Simulation summary

Compound  Symmetry  Case  Functional  Remark  Result
β-Si₃N₄  -  N vacancy paired with a Ge substitutional on Si, on the N site with 3 Si neighbours at a mean 1.74 Å, net spin 0 μB at charge +1 and 1 μB at charge 0, in a metastable form at charge 0  r²SCAN + one-dimensional multiphonon theory with HSE06 coupling  other routes probably dominate; depends on where the coupling is taken; such values missed their lab check badly, and real capture can be far faster  electron capture cross section by direct multiphonon emission at 300 K for the defect in charge state +1 1.4e-19 cm²
monoclinic HfO₂  P2₁/c  Ti at an interstitial site, net spin 0 μB at charge +2 and 1 μB at charge +1  HISS + one-dimensional multiphonon theory with HSE06 coupling  the spin is unsure; a lower electronic state was found; other routes probably dominate; depends on where the coupling is taken; such values missed their lab check badly, and real capture can be far faster  electron capture cross section by direct multiphonon emission at 300 K for the defect in charge state +2 1.6e-19 cm²